Simulation summary

DFT-r2SCAN gives Te_Bi in rhombohedral Bi2Au3KRb2 (space group R-3m) (1 in every 8 substituted) (remark: doubtful) a M_tot per cell of 0.250 μB and a highest spin magnetic moment among all atomic sites of 0.029 μB.